Calculated properties

Formula	System	Theory	Remark	Zero-field out-of-plane polarisation of the structure at the film centre, referenced to the cubic fluorite phase [μC/cm²]	Electric displacement field at the center of the film [μC/cm²]	out-of-plane lattice strain in the center of the film relative to bulk under the same in-plane strain [%]	Mean cation–anion relative polar displacement along the plane normal in the bulk [Å]
a shorted capacitor of polar (Pca21) ZrO2 (001) between Mo(110) electrodes	8 cation planes thick, bcc Mo strained to fit the film, abrupt single-domain model, polarization counted from cubic fluorite, with 1/2 O added for each outermost cation at its top interface, polarized away from the top interface	r2SCAN+rVV10	not checked against measurements	55.5	56.0	-0.1	0.29